Calculated properties

[r²SCAN] Ce₂(CN₂)NBr [Cmmm]: magnetic moment = 0.29 μB/atom
[r²SCAN] LaCo2GaC [Cmcm]: ρ = 7.41 g cm⁻³
[r2SCAN+rVV10] Sr₂PdSb [P2₁/m]: EFG V_zz (Pd) = 13.9 ×10²¹ V/m², (V_xx − V_yy)/V_zz at the Pd site = 0.78, magnitude of the Pd quadrupole coupling constant = 221 MHz, highest zero-field quadrupole resonance frequency of the Pd nuclei = 60.8 MHz, EFG V_zz (Sb) = -7.40 ×10²¹ V/m², (V_xx − V_yy)/V_zz at the Sb site = 0.12
[r2SCAN shifted to the HSE06 gap] NaBa₄Ru₃O₁₂ [P6₃mc]: refractive index extrapolated to infinite wavelength = 2.41, ion-clamped dielectric constant = 5.81, RI at 589 nm = 2.75, optical anisotropy Δn in the long-wavelength limit = 0.090, birefringence Δn at 589 nm = 0.231, energy at which direct absorption first reaches 1 per micrometre = 2.32 eV